Computed values

one-shot HSE06 on r2SCAN+rVV10 orbitals and geometries gives an unsupported 8-cation-layer (101) slab cleaved from ferroelectric o-Hf₀.₅Zr₀.₅O₂ (Pca21) ([001] polar axis, Hf and Zr on alternating atomic planes, adsorption of 3 H₂O per face plus transfer of 1 H⁺ from the positive to the negative face in each 37 Å² cell) (remark: not checked against measurements; some molecules are loosely bound and turn easily; sensitive to the arrangement of H; the k-mesh can miss a band edge) an EA (bulk band edge, positive polar face) of 0.54 eV and an electron affinity from the bulk CBM at the negative polar surface of 0.96 eV. HSE06 on r2SCAN+rVV10 geometries predicts that a free-standing (110) film of 8 cation layers cut from tetragonal (P42/nmc) HfO2 (indexed on a 3.6 × 3.6 × 5.2 Å cell, in-plane lattice relaxed, with areas as cut, bare) (remark: not checked against measurements; the k-mesh can miss a band edge) has a χ (bulk CBM, two-surface average) of 2.87 eV. HSE06 on r2SCAN+rVV10 geometries gives a free-standing (001) film of 4 cation layers cut from polar orthorhombic (Pca21) ZrO2 (polar axis c, with 1 × (OH⁻ added on the positive face and H⁺ added on the negative face) per 27 Å² cell) (remark: not checked against measurements; sensitive to the arrangement of H; the k-mesh can miss a band edge) an EA (bulk band edge, positive polar face) of 2.10 eV and an electron affinity from the bulk CBM at the negative polar surface of 2.16 eV. r2SCAN+rVV10 predicts that a substrate-free film of 10 cation layers cut parallel to (112̄0) from a wurtzite-type AlN crystal (P63mc) (1 H₂O adsorbed on each surface per 27 Å² cell) (remark: not checked against measurements; sensitive to the arrangement of H; the k-mesh can miss a band edge) has a χ (bulk CBM, two-surface average) of 1.45 eV.